Simulation summary

| compound | symmetry | method | result |
|---|---|---|---|
| BeP | No. 12 | r2SCAN meta-GGA | n(P 3p) per atom summed over filled states 3.5; mean energy of the filled phosphorus 3p states measured from the valence band edge -4.07 eV |
| Sc2ZrNi4Ge2Si2 | Immm | r2SCAN meta-GGA | σ_abs/V for a small spherical nanoparticle in water at λ = 400–700 nm 14 μm²/μm³; σ_abs/V for a small spherical nanoparticle in water at λ = 700–1350 nm 5.0 μm²/μm³ |
| layered hexagonal MgMoN2 | - | r2SCAN meta-GGA | bulk modulus divided by modulus of rigidity 1.31; v_l 9.15 km/s; shear sound velocity 5.63 km/s; average sound velocity 6.21 km/s; Θ_D 869 K; κ_min 2.5 W m-1 K-1 |
| K3TlCl6 | No. 14 | r2SCAN+rVV10 | electron band mass 1.90 m₀ |
| ScTi2 | No. 63 | r2SCAN meta-GGA | (ρλ)_max (worst transport axis) 81.4 ×10⁻¹⁶ Ω m² |
| TaPd8Au2 | C2/m | r2SCAN meta-GGA | Pd–Pd nearest-neighbor distance 2.70 angstrom; shortest Ta–Pd distance 2.71 angstrom; shortest Pd–Au distance 2.79 angstrom |
| NaMnFeS3 | No. 11 | r2SCAN meta-GGA | shortest Fe–S distance 2.26 angstrom; shortest Mn–S distance 2.41 angstrom; shortest Na–S distance 2.81 angstrom |
| Ru2HfSb | No. 123 | r2SCAN meta-GGA | average interband contribution to Im(ε) in the 800–2500 nm range 18 |
| LaRhCuGaSn | P4/nmm | r2SCAN meta-GGA | width of the hyperbolic frequency range 0.00 eV; average interband contribution to Im(ε) in the 800–2500 nm range 39 |
| Mg2PtGa2 | No. 12 | r2SCAN meta-GGA | formation energy from the elements -0.53 eV/atom |
| Ga5Sn | No. 65 | r2SCAN meta-GGA | σ_abs/V for a small spherical nanoparticle in water at λ = 400–700 nm 2.6 μm²/μm³; σ_abs/V for a small spherical nanoparticle in water at λ = 700–1350 nm 0.95 μm²/μm³ |
| C16H14FeN6S4 | No. 2 | r2SCAN+rVV10 | mean-field estimate of the ordering temperature 40 K; asymptotic Curie temperature 40 K; width of the magnon spectrum 10 meV |